Calculations on the gas-phase dissociation SnOF⁻ → SnO + F⁻ with ωB97M-V//ωB97X-D3(BJ) (remark: not checked against measurements) yield a dissociation energy at 0 K of 2.75 eV.